First-principles data

The reaction Hf(NMe2)4 → Hf(NMe2)3* + NMe2* (Hf(NMe2)4 = tetrakis(dimethylamido)hafnium) at a full inhibitor layer of butanal (bound by butanal → C4H7O* + ½ H2; 3.8 per nm²), less one molecule per cell, on bare ruthenium(0001) (surface cell area 1.57 nm²) was studied in r2SCAN+rVV10 (remark: the inhibitors move aside, over an unknown barrier), where its q_B(reacting Hf, TS) from Bader charge analysis equals 2.51 e and its q_B(reacting N, TS) from Bader charge analysis equals -1.06 e.
The reaction O-Hf(OMe)3* + H2O + H2O → O-Hf(OH)(OMe)2* + MeOH + H2O (co-reactant's ligand exchange; following O-H* + Hf(OMe)4 → O-Hf(OMe)3* + MeOH; the grafted Hf is bonded to one O and one OH of the surface) on α-cristobalite SiO2(101) terminated by 4.9 non-geminal single silanol groups per nm² (1.63 nm² supercell) was studied in r2SCAN+rVV10, where its net charge of the reacting Hf atom from Bader analysis of the transition state equals 2.73 e.
Within r2SCAN+rVV10, the reaction Hf(NMe2)4 → Hf(NMe2)3* + NMe2* (Hf(NMe2)4 = tetrakis(dimethylamido)hafnium) at a full inhibitor layer of (dimethylamino)dimethyl(octyl)silane (bound by SiMe2(nOct)(NMe2) → SiC12H28N* + ½ H2; 1.3 per nm²) on bare copper(111) (surface cell area 1.48 nm²) (remark: an unconfirmed saddle; the inhibitors move aside, over an unknown barrier) is found to have a q_B(reacting Hf, TS) from Bader charge analysis of 2.28 e and a q_B(reacting N, TS) from Bader charge analysis of -1.15 e.
Within r2SCAN+rVV10, the reaction ZrCl4 → ZrCl3* + Cl* on amorphous HfO2 with 6.7 OH/nm² (surface cell area 1.19 nm²) (remark: one patch of a glass that a learned potential made) is found to have a q_B(reacting Hf, TS) from Bader charge analysis of 2.69 e, a q_B(reacting O, TS) from Bader charge analysis of -1.30 e, a q_B(reacting Zr, TS) from Bader charge analysis of 2.54 e and a q_B(reacting Cl, TS) from Bader charge analysis of -0.76 e.
Within r2SCAN+rVV10, the ligand transfer F* + SiCl4 → Cl* + SiFCl3, which hands Cl to the added Hf atom (originally bonded to 6 F) on HfF4(100) with a single extra HfF4 formula unit (1.52 nm² supercell) is found to have a Bader charge of the reacting Hf atom in the activated complex of 2.86 e, a Bader charge of the reacting F atom in the activated complex of -0.82 e, a Bader charge of the reacting Si atom in the activated complex of 3.04 e and a Bader charge of the reacting Cl atom in the activated complex of -0.65 e.
The etch step (*N)2(*NH)HfF + HF(g) → (*N)2HfF2···*NH2 (HF adding across the Hf-N back bond (to *NH); Hf in place of the reacting Si atom; the site also has a dative bond to *NH) on β-Si3N4(0001) surface with 6.0 NH2 groups and 6.0 NH groups per nm² (cell area 1.50 nm²) was studied in r2SCAN+rVV10 (remark: charges from the smooth valence density), where its Bader charge Q_B (reacting Hf, TS) equals 2.48 e, its Bader charge Q_B (reacting N, TS) equals -1.81 e, its Bader charge Q_B (reacting F, TS) equals -0.80 e and its Bader charge Q_B (reacting H, TS) equals 0.76 e.